Computed values

1. the gas-phase dissociative ionization e⁻ + AsO → As⁺ + O + 2 e⁻: B2GP-PLYP-D3(BJ)//ωB97X-D3(BJ) (remark: not checked against measurements; an atom's spin-orbit lowering may be too small) 0 K thermochemical limit for the reaction 14.59 eV
2. gas-phase ion-pair dissociation e⁻ + OsBr4 → OsBr3⁺ + Br⁻ + e⁻: r2SCAN-D4//ωB97X-D3(BJ) (remark: not checked against measurements; a ground state's spin is unsure) 0 K thermochemical limit for the reaction 7.62 eV
3. the gas-phase ion-pair formation e⁻ + AsH2(OH) → AsH2⁺ + OH⁻ + e⁻: r2SCAN-D4//ωB97X-D3(BJ) (remark: not checked against measurements) 0 K thermochemical limit for the reaction 11.18 eV
4. gas-phase ion-pair formation e⁻ + Ti(MeCp)F3 → Ti(MeCp)F2⁺ + F⁻ + e⁻: ωB97M-V//ωB97X-D3(BJ) (remark: not checked against measurements) 0 K thermochemical limit for the reaction 9.54 eV